Relaxed structures from a DFT study of these cases:
- N on O's site near the interface of amorphous HfO2 on amorphous InGaZn4O7
- N on O's site with added H near the interface of amorphous HfO2 on amorphous InGaZn4O7

They can include metastable forms and reference structures, such as a clean host or a free molecule. Learned potentials proposed many of the starting structures, and made any amorphous part.

A periodic cell (Ga11Hf40In11O157Zn44), relaxed in r2SCAN:
263
Lattice="11 0 0 0 11 0 0 0 26.5684" pbc="T T T"
O 4.415 8.525 0.167
O 10.893 6.945 0.522
In 2.406 2.547 0.575
O 2.871 6.432 0.557
O 9.709 9.306 0.807
Zn 0.121 10.806 0.982
Zn 7.173 7.138 1.127
O 6.742 9.078 1.11
O 1.46 4.282 1.159
O 6.045 5.513 1.325
Zn 5.74 1.627 1.424
Zn 2.761 8.305 1.374
O 1.771 9.912 1.38
In 8.135 10.588 1.456
O 4.859 10.901 1.531
O 9.787 0.892 1.785
Zn 4.238 5.875 1.897
Zn 10.105 7.824 2.114
Zn 3.068 0.007 2.32
O 5.207 3.128 2.494
O 8.6 3.796 2.546
O 2.349 1.869 2.592
Zn 5.306 9.173 2.602
Zn 6.672 4.323 2.756
O 8.364 7.032 2.758
O 4.068 7.667 2.814
O 7.282 1.056 2.853
Ga 8.877 2.034 2.9
Zn 1.285 4.878 2.975
O 0.016 6.413 3.425
O 3.297 5.16 3.476
Zn 0.686 2.586 3.602
In 3.76 2.973 3.927
In 9.117 5.35 3.862
O 10.081 9.112 3.857
O 3.913 10.595 4.05
O 6.537 9.523 4.061
Zn 8.121 8.434 4.155
Zn 5.952 0.356 4.301
O 10.005 1.818 4.399
Ga 3.432 6.83 4.441
O 2.025 8.239 4.485
O 7.117 4.882 4.617
Ga 0.243 7.829 4.638
Zn 10.311 10.862 4.825
Ga 2.614 9.92 5.093
O 5.199 1.934 5.179
O 1.243 0.196 5.282
Zn 1.027 4.473 5.428
Zn 6.493 3.305 5.583
O 2.565 3.04 5.667
O 10.032 4.724 5.701
O 4.725 7.3 5.743
O 7.602 7.74 5.947
Zn 5.919 8.92 5.926
O 2.37 5.856 5.981
Zn 6.386 6.11 6.07
Zn 9.599 2.795 6.153
O 10.562 7.686 6.287
O 9.066 10.624 6.276
Ga 1.655 1.581 6.46
O 6.187 10.738 6.665
O 5.331 4.479 6.804
O 3.116 9.349 6.77
O 7.814 2.42 6.861
Zn 9.013 8.832 6.877
Zn 4.814 1.058 6.974
Zn 3.415 4.451 6.989
Zn 2.959 7.424 6.993
O 0.288 2.603 7.091
Ga 7.788 0.54 7.224
In 9.698 6.108 7.293
O 2.933 0.952 7.654
O 7.719 5.49 7.755
Ga 2.424 10.113 8.281
In 6.562 3.834 8.446
O 1.45 8.068 8.538
O 5.367 2.06 8.629
O 9.136 7.907 8.635
O 0.665 10.586 8.622
Zn 0.61 3.571 8.767
O 2.597 3.995 8.783
O 10.685 5.247 8.883
O 3.373 6.817 8.887
O 8.215 0.264 9.009
O 6.166 8.414 9.086
Zn 3.432 2.26 9.213
In 7.321 6.765 9.367
O 2.045 7.212 9.477
O 3.611 9.897 9.637
In 10.449 9.055 9.821
O 5.684 5.331 9.938
Zn 4.458 8.196 9.926
Ga 0.704 0.772 10.033
O 10.667 2.297 10.011
In 7.023 9.924 10.193
Zn 8.662 1.688 10.316
O 7.467 3.306 10.442
In 3.531 5.144 10.403
Zn 5.81 1.8 10.523
Ga 10.405 5.982 10.512
O 2.362 1.361 10.652
O 4.349 3.053 11.041
O 8.543 6.196 10.976
O 0.167 7.52 11.09
O 10.911 10.611 11.187
O 8.593 9.121 11.347
O 6.968 0.627 11.397
In 3.687 10.824 11.515
Zn 5.915 4.208 11.555
O 3.879 7.143 11.593
Zn 8.586 4.367 11.727
O 10.593 4.604 11.768
Zn 1.965 7.915 11.797
O 5.432 9.504 11.797
Zn 10.909 2.676 11.971
O 2.4 4.714 12.203
Zn 2.781 2.663 12.268
Zn 9.301 10.727 12.265
O 9.208 1.746 12.372
O 2.319 9.665 12.439
Zn 8.364 7.561 12.493
Ga 5.014 8.021 12.794
Zn 0.728 5.48 13.123
Zn 6.345 0.02 13.168
O 1.088 1.781 13.224
O 4.417 0.737 13.353
O 5.301 4.28 13.373
O 6.568 7.194 13.405
Zn 1.043 10.766 13.372
O 8.345 4.267 13.65
O 1.457 7.235 13.601
Zn 3.512 5.01 13.82
Ga 8.449 2.431 13.944
O 9.502 6.799 13.905
O 10.216 10.034 13.877
O 6.747 1.843 14.084
Zn 6.67 5.301 14.127
Zn 10.779 8.193 14.213
O 3.104 3.018 14.291
O 7.261 9.761 14.371
O 4.471 8.533 14.529
O 0.074 4.386 14.702
Hf 5 2.424 14.814
Zn 3.974 10.527 14.85
Hf 1.217 2.78 15.082
O 2.072 10.141 15.088
O 9.455 1.624 15.255
Hf 2.518 7.901 15.275
Hf 9.388 5.386 15.376
O 3.159 5.985 15.463
Hf 6.704 8.073 15.519
Hf 8.908 10.477 15.457
O 7.396 6.108 15.723
O 0.647 7.846 16.027
O 4.798 0.885 16.14
O 5.197 3.937 16.126
O 8.56 8.504 16.207
O 8.267 3.905 16.261
O 0.843 1.383 16.373
O 10.437 10.055 16.648
O 7.662 0.541 16.673
O 2.103 3.593 16.73
O 5.357 6.604 17.028
O 5.909 9.215 16.961
O 2.99 8.835 17.071
Hf 1.447 10.468 17.054
O 9.871 6.112 17.189
Hf 8.868 2.209 17.27
Hf 3.549 4.924 17.251
Hf 6.709 4.836 17.451
Hf 10.259 8.108 17.509
Hf 5.928 0.2 17.736
O 10.352 3.569 17.99
Hf 4.531 8.033 18.148
O 2.269 0.752 18.318
Hf 1.087 2.359 18.342
O 10.15 1.041 18.385
O 7.341 2.951 18.376
O 3.063 6.439 18.54
O 5.017 4.415 18.605
O 0.644 9.305 18.596
O 7.753 5.968 18.815
O 8.91 8.722 19.012
O 4.773 9.97 18.951
O 2.452 3.885 19.123
O 7.466 0.347 19.162
O 5.15 1.578 19.24
Hf 9.694 5.182 19.185
O 0.276 6.851 19.358
Hf 9.312 10.728 19.673
O 5.65 7.525 19.844
Hf 4.223 3.268 20.101
Hf 1.842 5.642 20.183
Hf 7.714 7.679 20.29
O 0.716 1.905 20.356
Hf 7.263 2.102 20.419
O 8.758 3.702 20.398
Hf 1.078 8.774 20.447
O 0.151 4.51 20.459
Hf 4.375 0.033 20.569
O 2.449 10.277 20.678
O 9.033 1.242 20.978
O 9.007 6.39 21.026
O 2.623 7.521 21.021
O 10.883 10.338 21.037
O 5.928 3.527 21.129
O 3.37 1.714 21.214
O 3.429 4.828 21.346
O 8.36 9.578 21.373
O 6.171 0.575 21.475
Hf 10.258 2.863 21.453
Hf 4.711 7.421 21.697
Hf 1.56 0.751 21.809
O 4.776 9.48 21.863
O 10.965 7.95 22.07
O 6.753 7.985 22.186
O 1.238 5.759 22.375
O 5.713 5.925 22.634
O 1.317 2.94 22.679
Hf 6.645 10.037 22.677
O 7.615 2.495 22.795
Hf 10.007 6.085 22.755
Hf 9.978 9.856 22.895
O 10.812 0.971 23.038
O 1.438 9.666 23.046
O 10.108 4.035 23.092
Hf 6.387 4.087 23.067
Hf 2.614 4.329 23.19
O 3.713 7.548 23.447
Hf 1.663 7.6 23.358
O 4.497 3.41 23.544
O 2.504 0.832 23.686
O 8.118 5.417 23.66
O 8.966 7.999 23.704
O 8.287 10.759 23.723
Hf 7.034 7.111 24.141
O 5.713 0.583 24.226
Hf 0.335 2.4 24.541
O 0.042 6.747 24.513
Hf 7.665 1.477 24.612
Hf 4.066 1.702 24.617
O 6.125 8.943 24.564
O 2.449 5.744 24.677
Zn 8.972 4.09 24.915
O 10.684 9.749 24.883
O 2.297 3.107 25.044
Hf 1.773 10.36 24.983
O 6.911 3.437 25.105
O 9.421 2.091 25.18
O 5.566 6.042 25.246
O 2.108 8.387 25.265
Hf 3.903 7.129 25.45
O 10.84 4.165 25.566
Hf 9.85 8.054 25.679
O 3.633 10.943 25.72
O 8.081 7.141 25.967
O 0.998 1.044 26.088
Hf 1.055 5.591 26.237
Hf 5.476 10.144 26.165
Zn 5.721 4.324 26.344
O 7.028 0.625 26.496
O 4.486 2.582 26.468
